Computed values

Q: What does r2SCAN with HSE06 band edges give for a Mg_Cu center in CuAlTeSe in Cc (growth conditions most conducive to defect formation) (remark: further charges may be stable)?
A: The defect formation enthalpy with the Fermi energy at midgap is 1.09 eV.

Q: What does r2SCAN+rVV10 with HSE06 band edges give for a Dy_Cd center in Cd3SeS2 in Fdd2 (16b (0.0 0.25 0), allowed μi giving the lowest defect E_form)?
A: The defect formation enthalpy with the Fermi energy at midgap is 0.43 eV.